[r2SCAN] Zr4AgSnC2 (P-6m2, #187): calculated density = 7.196 g/cc, avg. NN distance r_NN = 2.500 Å, unit-cell edge length a = 3.340 Å, c = 14.71 Å, average Ag-site bond length (6 nearest neighbors) = 3.071 Å
[r2SCAN] Ba8CuAu3 (C2/m): calculated density = 5.820 g/cc, avg. NN distance r_NN = 3.412 Å, unit-cell edge length a = 11.45 Å, b-axis lattice constant = 11.46 Å, c = 8.138 Å, β (conventional cell) = 110.6 deg
[r2SCAN] WVC2 (Amm2, #38): calculated density = 10.91 g/cc, avg. NN distance r_NN = 2.140 Å, unit-cell edge length a = 2.884 Å, b-axis lattice constant = 5.493 Å, c = 9.943 Å, average V-site bond length (6 nearest neighbors) = 2.146 Å
[r2SCAN] Cs5AuSOSe (P4mm): calculated density = 4.144 g/cc, avg. NN distance r_NN = 2.836 Å, unit-cell edge length a = 6.114 Å, c = 10.60 Å, average O nearest-neighbor distance = 2.014 Å, average S nearest-neighbor distance = 2.274 Å
[r2SCAN] CdHgBi2As2 (Pm, #6): calculated density = 8.910 g/cc, avg. NN distance r_NN = 2.865 Å, average bond length from Hg to its 6 closest atoms = 3.125 Å, average bond length from Cd to its 6 closest atoms = 3.084 Å
[r2SCAN] Ba3La (P4/mmm, #123): calculated density = 4.077 g/cc, avg. NN distance r_NN = 4.101 Å, unit-cell edge length a = 4.690 Å, c = 10.20 Å, average La-site bond length (8 nearest neighbors) = 4.012 Å
[r2SCAN] CsAgCl2 (P4/nmm): calculated density = 4.089 g/cc, avg. NN distance r_NN = 2.804 Å, unit-cell edge length a = 5.067 Å, c = 9.860 Å, average distance from the Cl site to its first coordination shell = 2.676 Å
[r2SCAN] Sn5C3 (R3m, #160): calculated density = 6.338 g/cc, avg. NN distance r_NN = 2.105 Å, unit-cell edge length a = 3.481 Å, c = 47.16 Å, average distance from the Sn site to its first coordination shell = 2.536 Å
[HSE06+D3] PtSeSO8 (Cm, #8): calculated density = 4.608 g/cc, avg. NN distance r_NN = 1.595 Å, unit-cell edge length a = 9.601 Å, b-axis lattice constant = 7.163 Å, c = 4.627 Å, β (conventional cell) = 100.5 deg
[r2SCAN] Ba3SrNb2O9 (P-3m1): calculated density = 5.862 g/cc, avg. NN distance r_NN = 2.173 Å, unit-cell edge length a = 5.957 Å, c = 7.644 Å, average bond length from Nb to its 6 closest atoms = 2.020 Å
[r2SCAN] MgZn5Te2Se4 (Cm): calculated density = 5.049 g/cc, avg. NN distance r_NN = 2.500 Å, unit-cell edge length a = 21.71 Å, b-axis lattice constant = 4.131 Å, c = 6.764 Å, β (conventional cell) = 90.23 deg
[r2SCAN] Mg4ZnS2Se3 (Imm2, #44): calculated density = 3.197 g/cc, avg. NN distance r_NN = 2.450 Å, unit-cell edge length a = 4.084 Å, b-axis lattice constant = 20.43 Å, c = 5.771 Å, average Mg-site bond length (4 nearest neighbors) = 2.524 Å